Calculations on a C interstitial defect in 3C-GaP (charge +1, 1 unpaired electron) with HSE06 (remark: from a small supercell, whose images affect the defect strongly) yield an on-site force constant of C (softest direction) of 3.6 eV/Å², an on-site force constant of C (intermediate direction) of 23.1 eV/Å² and an on-site force constant of C (stiffest direction) of 31.3 eV/Å².